{"compound": "K₄MnF₆", "space_group": "R3̄c, #167", "method": "r2SCAN+U", "remark": "the magnetic order is undecided", "largest site-resolved magnetic moment [μB]": 4.26, "net magnetization [T]": 0.31, "energy by which FM order is favored over the best competing order [meV per magnetic atom]": 0.0}
{"compound": "CrGeSbO₆", "space_group": "P4̄2₁m, #113", "method": "r2SCAN+U", "formation energy from the elements [eV atom⁻¹]": -1.90}
{"compound": "BaMnF6", "space_group": "R-3m", "method": "the RPA on the spins' coupling (on r2SCAN+U's orbitals)", "remark": "too small to rank the orders", "FM stabilisation energy in the random-phase approximation (RPA) [meV per magnetic atom]": 0.0}
{"compound": "Li₂AgF₅ (110)", "space_group": "C2/m, #12", "method": "DFT (r2SCAN)", "remark": "perhaps lowered by a distortion", "surface energy γ [J/m2]": 0.14}
{"compound": "ZrIrAs", "space_group": "Pnma", "method": "hybrid DFT (HSE06)", "calculated bandgap [eV]": 0.00}
{"compound": "yavapaiite-type BaTi(PO₄)₂", "method": "hybrid DFT (HSE06)", "calculated direct gap E_g^dir [eV]": 4.49}
{"compound": "Rb2Te2", "space_group": "P-62m", "method": "r2SCAN+rVV10", "ρ_calc [g/cm^3]": 3.79, "energy above the convex hull of competing phases [meV atom⁻¹]": 31, "cohesive energy of the solid [eV atom⁻¹]": 2.67}
{"compound": "LiPrSb (001)", "space_group": "Pnma, #62", "method": "DFT (r2SCAN)", "remark": "perhaps lowered by a distortion", "surface energy γ [J/m2]": 0.77}
{"compound": "Sc₃Ga₅O₁₂", "space_group": "Ia3̄d, #230", "method": "derived from DFT (r2SCAN)", "E_g (r2SCAN starting point of G0W0) [eV]": 4.23}
{"compound": "Sc₃GaO₆", "space_group": "R3̄, #148", "method": "G0W0 from HSE06", "smallest direct quasiparticle gap from G0W0 on top of HSE06 [eV]": 7.66, "excess of the smallest direct quasiparticle bandgap over the fundamental one in one-shot GW from HSE06 [eV]": 0.08}
{"compound": "TiMo₃Mn₂B₄", "space_group": "Amm2, #38", "method": "DFT (r2SCAN)", "net spin moment [μB/atom]": 0.00}
{"compound": "Rb₂Au₅In₃ (100)", "space_group": "Ibam, #72", "method": "DFT (r2SCAN)", "work function Φ [eV]": 2.15}
{"compound": "rutile WO₂", "space_group": "P4₂/mnm, #136", "method": "DFT (r2SCAN)", "net spin moment [μB/atom]": 0.00}
{"compound": "LiFeAlH6", "space_group": "R3", "system": "(2-1-13) surface, no spin", "method": "DFT (r2SCAN)", "surface energy γ [J/m2]": 0.44}
{"compound": "K₂Zr(BO₃)₂", "space_group": "R3̄m, #166", "method": "hybrid DFT (HSE06)", "calculated direct gap E_g^dir [eV]": 5.30}
{"compound": "Zn3BeSe4", "space_group": "I-42m", "method": "r2SCAN+rVV10", "shear elastic modulus [GPa]": 35, "modulus of elasticity [GPa]": 90}